Computed values

HISS run on Si dangling bond (Si_3≡Si•) with added Cl near the Al2O3/Si(001) interface, bottom interface Si(001)/Al2O3, no. 2, 0.6 Å on the Si side (remark: one site in one model; the site was built around H, so may be tight; a lower structure may be missing; not checked against measurements) finished: Cl binding energy at fixed charge state q = 0 (free-atom reference, positive = bound) = 4.08 eV, chlorine binding energy referenced to the free atom for a Fermi level at the silicon valence band edge (positive when bound) = 3.96 eV, binding energy relative to an isolated Cl atom with the Fermi level at Si midgap (positive = bound) = 4.08 eV, binding energy Eb with respect to a free Cl atom (EF at the Si CBM, Eb > 0 if bound) = 3.78 eV
HISS run on a Si dangling bond (backed by three O) with added Cl near the interface of SiO2 on Si0.5Ge0.5(001) strained to Si, 3.2 Å into the amorphous SiO2 from interface 2 (remark: one site in one model; the site was built around H, so may be tight; a lower structure may be missing; not checked against measurements) finished: Cl binding energy at fixed charge state q = 0 (free-atom reference, positive = bound) = 4.96 eV, chlorine binding energy referenced to the free atom (Fermi energy at the Si0.5Ge0.5 valence-band maximum, positive if favourable) = 4.96 eV, energy gain on capture of a neutral Cl atom from vacuum (Fermi level at the centre of the Si0.5Ge0.5 gap, positive if exothermic) = 4.96 eV, E_bind(Cl) (isolated-atom reference, exothermic positive, EF = E_CBM of Si0.5Ge0.5) = 4.96 eV